First-principles data

Formula & Case & Functional & Remark & Electric displacement field at the center of the film [μC/cm2] \\
\hline
tetragonal-phase (P4mm) PbTiO3(001) with SrO-terminated SrRuO3(001) top and bottom contacts shorted together & single-domain TiO2-terminated slab, 17 cation layers thick, cubic perovskite SrRuO3 constrained to the slab's in-plane lattice, abrupt contacts & r²SCAN+rVV10 & not checked against measurements; sensitive to spin; carriers spilled into the film in r2SCAN+rVV10, so barriers and fields reflect a pinned band edge, not the interface & 43.2 \\
a shorted capacitor of wurtzite AlN (0001) between RuO2-ended SrRuO3(001) electrodes & 8 cation planes thick, cubic perovskite SrRuO3 strained to fit the film, single domain & r²SCAN+rVV10 & not checked against measurements; an electrode reconstructed; an interface reacted; sensitive to spin & 130.5 \\